Q: What does HSE give for AlNi2Pd (P4/mmm) (-1% [001] uniaxial strain)?
A: The lowest optical phonon at the zone centre (negative if imaginary) is 155.8 cm⁻¹.

Q: What does PET-OMat-S (machine-learned potential) give for ordered Hg0.4Zn0.6S0.4Te0.6 (R3m)?
A: The lowest optical phonon at the zone centre (negative if imaginary) is 16.22 cm⁻¹.

Q: What does LDA+SOC give for dhcp copper?
A: The lowest optical phonon at the zone centre (negative if imaginary) is 85.24 cm⁻¹.

Q: What does PET-OMat-S (machine-learned potential) give for AgBHg2Te4 (I-4)?
A: The lowest optical phonon at the zone centre (negative if imaginary) is 19.30 cm⁻¹.

Task: estimate the GGA-PBEsol result for CaHgZn2Te4 (I-4).
Answer: lowest optical phonon at the zone centre (negative if imaginary) 27.71 cm⁻¹

Task: estimate the GGA-PBEsol result for ordered Hg0.2Zn0.8S0.2Se0.8 (R3m).
Answer: lowest optical phonon at the zone centre (negative if imaginary) 22.01 cm⁻¹

Task: estimate the HSE result for ScLaPt2Al2 (P-3m1) (at 4 GPa).
Answer: lowest optical phonon at the zone centre (negative if imaginary) 74.69 cm⁻¹

Q: What does LDA give for rhombohedral KNbO3 (R3m)?
A: The lowest optical phonon at the zone centre (negative if imaginary) is 155.0 cm⁻¹, the mean electronic relative permittivity is 5.797, the long-wavelength refractive index (mean over directions) is 2.408 and the birefringence (extraordinary less ordinary index) is -0.058.
In experiments on KNbO3 (Amm2), the electronic permittivity is 4.69, the refractive index is 2.3 and the size of the birefringence is 0.1478 (single crystal).

Task: estimate the GGA-PBEsol result for GaHfMo (I4mm).
Answer: lowest optical phonon at the zone centre (negative if imaginary) 155.2 cm⁻¹, resistivity from phonons at 300 K (in the basal plane) 94.38 μΩ cm, resistivity from phonons at 300 K (along c) 34.80 μΩ cm, electron-phonon coupling constant λ 0.596 and electrons' mean free path at 300 K 2.105 nm

Task: estimate the r²SCAN result for BiCdPSi (I212121).
Answer: lowest optical phonon at the zone centre (negative if imaginary) 36.84 cm⁻¹

Task: estimate the LDA result for γ-TiAl (P4/mmm).
Answer: lowest optical phonon at the zone centre (negative if imaginary) 274.2 cm⁻¹

Task: estimate the PET-MAD-S 1.6 (machine-learned potential) result for ordered Ti2Mo0.5W0.5C2 (Pm).
Answer: lowest optical phonon at the zone centre (negative if imaginary) 103.7 cm⁻¹

Task: estimate the MACE-MPA-0 (machine-learned potential) result for Mo3Ta4 (R-3m).
Answer: lowest optical phonon at the zone centre (negative if imaginary) 117.8 cm⁻¹

Q: What does GGA-PBEsol give for ordered Ba0.5Sr0.5SnN2 (I-4) (-1% [110] uniaxial strain)?
A: The lowest optical phonon at the zone centre (negative if imaginary) is 105.8 cm⁻¹.

Q: What does HSE give for MgLi2SiSe4 (I-42m)?
A: The lowest optical phonon at the zone centre (negative if imaginary) is 75.88 cm⁻¹.

Task: estimate the GGA-PBEsol result for BrF2Na (P63/mmc) (-1% [0001] uniaxial strain).
Answer: lowest optical phonon at the zone centre (negative if imaginary) -34.94 cm⁻¹, mean electronic relative permittivity 2.442, long-wavelength refractive index (mean over directions) 1.563 and birefringence (extraordinary less ordinary index) 0.257

Q: What does rVV10 give for Sn3SSe5 (P3m1)?
A: The lowest optical phonon at the zone centre (negative if imaginary) is 20.77 cm⁻¹.

Task: estimate the PET-OMat-S+D3(BJ) (machine-learned potential) result for lithium hafnium chloride (R-3) (-1% [11-20] uniaxial strain).
Answer: lowest optical phonon at the zone centre (negative if imaginary) 87.16 cm⁻¹

Q: What does r2SCAN+D3(BJ) give for HfSeTe (P3m1) (at 3 GPa)?
A: The lowest optical phonon at the zone centre (negative if imaginary) is 24.45 cm⁻¹.

Task: estimate the GGA-PBEsol result for Fe6Co4NiPt (C2/m).
Answer: lowest optical phonon at the zone centre (negative if imaginary) -81.74 cm⁻¹

Task: estimate the PET-OMat-S (machine-learned potential) result for Au3Cu2In (P-6m2).
Answer: lowest optical phonon at the zone centre (negative if imaginary) 35.59 cm⁻¹

Q: What does GGA-PBEsol give for Ga2GeSe (I-42d) (at 6 GPa)?
A: The lowest optical phonon at the zone centre (negative if imaginary) is 48.81 cm⁻¹.

Q: What does GGA-PBEsol give for CGa2S (I-42d) (-1.2% biaxial strain parallel to (100))?
A: The lowest optical phonon at the zone centre (negative if imaginary) is 111.7 cm⁻¹, the mean electronic relative permittivity is 7.954 and the long-wavelength refractive index (mean over directions) is 2.820.

Q: What does MACE-MPA-0 (machine-learned potential) give for ordered KNa0.5Li0.5ZnO2 (Cm)?
A: The lowest optical phonon at the zone centre (negative if imaginary) is 71.94 cm⁻¹.

Q: What does GGA-PBEsol give for Ti5W3 (Cmmm)?
A: The lowest optical phonon at the zone centre (negative if imaginary) is 38.36 cm⁻¹.

Q: What does MACE-MPA-0 (machine-learned potential) give for AgAu2CoIn2 (C2) (remark: not the ground state)?
A: The lowest optical phonon at the zone centre (negative if imaginary) is 18.36 cm⁻¹.

Q: What does GGA-PBEsol give for BeHgMnTe3 (Imm2) (remark: not the ground state)?
A: The lowest optical phonon at the zone centre (negative if imaginary) is 26.88 cm⁻¹.

Task: estimate the r²SCAN result for lanthanum disulfide (C2/m) (at the lattice parameters of LaSe2).
Answer: lowest optical phonon at the zone centre (negative if imaginary) 55.18 cm⁻¹, mean electronic relative permittivity 5.851 and long-wavelength refractive index (mean over directions) 2.419

Task: estimate the PET-MAD-S 1.6 (machine-learned potential) result for BiCa2Sb2 (Immm) (+2.4% biaxial strain in (100), no Poisson relaxation).
Answer: lowest optical phonon at the zone centre (negative if imaginary) 49.82 cm⁻¹

Task: estimate the MACE-MPA-0 (machine-learned potential) result for CaLaPdZn (F-43m).
Answer: lowest optical phonon at the zone centre (negative if imaginary) 42.44 cm⁻¹

Q: What does SevenNet-l3i5+D3(BJ) (machine-learned potential) give for ILiO6Sr2 (R-3)?
A: The lowest optical phonon at the zone centre (negative if imaginary) is 29.69 cm⁻¹.

Q: What does GGA-PBEsol give for O6SrTeZr (P312)?
A: The lowest optical phonon at the zone centre (negative if imaginary) is 84.76 cm⁻¹, the mean electronic relative permittivity is 3.725, the long-wavelength refractive index (mean over directions) is 1.930 and the birefringence (extraordinary less ordinary index) is -0.270.